Computed values

crystal, case, theory, remark, result
"GaN(0001), with three F for every four top Ga atoms", "reaction GaCl* + F* + HCl(g) → GaCl2* + HF(g) at a top Ga atom (originally bonded to 3 N and 3 F), 1.40 nm² cell", rev-vdW-DF2//r²SCAN+rVV10, not checked against measurements; the polar slab has an unscreened field, reaction energy of the ligand's uptake -0.38 eV
clean (111) surface of iridium, "surface Ir atom (bonded to 9 Ir, and to Hf of the adsorbate; level with the adsorbate-free surface's top heavy atom; one of 3 alike) beside reacted HfI4 (split into HfI3 (on Ir) and I (on Ir)), coverage 0.98 per nm²", r²SCAN on r²SCAN+rVV10 geometries, other products may be lower, "Bader atomic charge q(Ir) in the electronic ground state -0.30 e; net Bader charge of the core-ionized iridium atom, core-hole charge included -0.43 e; range (max − min) of Ir 4f7/2 shifts over like atoms in the initial-state approximation 0.08 eV"
"hydroxylated HfO₂ (monoclinic) (1̄11), 2.3 terminal + 2.3 bridging OH/nm^2", "reaction O-H* + Ir(acac)3 → O-Ir(acac)2* + Hacac (first ligand exchange), 1.31 nm² cell", r²SCAN+rVV10, not checked against measurements, energy of desorption of the gaseous product 1.99 eV
gaseous Al(PH3), name: (phosphine)aluminium, binary-encounter-Bethe (BEB) theory on Hartree-Fock orbitals with an ωB97M-V threshold, not checked against measurements, total cross section for ionization by electron impact at 50 eV 10.5 Å²; total cross section for ionization by electron impact at 70 eV 9.84 Å²; total cross section for ionization by electron impact at 100 eV 8.68 Å²; total cross section for ionization by electron impact at 200 eV 6.04 Å²; total cross section for ionization by electron impact at 500 eV 3.21 Å²; total cross section for ionization by electron impact at 1000 eV 1.87 Å²